Computed values

According to r2SCAN, orthorhombic barium strontium oxide BaSrO₂ (Pmmn) has a formation enthalpy of -2.85 eV/atom.
At the r2SCAN level, triclinic CaGe₂O₅ shows a formation enthalpy of -2.28 eV/atom.
According to r2SCAN, tetragonal Ca-Pt-Al compound CaPt₂Al₂ (I4/mmm) has a formation enthalpy of -1.11 eV/atom.
According to r2SCAN+rVV10, trigonal palladium thallium sulfide Pd₂Tl₆S₃ (P31m) has a formation enthalpy of -0.28 eV/atom.
At the r2SCAN level, tetragonal Sr-Au-Sn compound SrAuSn₃ (I4mm) shows a formation enthalpy of -0.44 eV/atom.
At the r2SCAN level, tetragonal sodium manganese antimonide NaMnSb (P4/nmm) shows a formation enthalpy of -0.42 eV/atom.
According to r2SCAN+rVV10, tetragonal rubidium thallium selenide RbTlSe (P4/nmm) has a formation enthalpy of -0.83 eV/atom.
According to r2SCAN, B2 MgTl (Pm-3m) has a formation enthalpy of -0.03 eV/atom. Measurements on it find a formation enthalpy of -12 kcal/mol (298 K).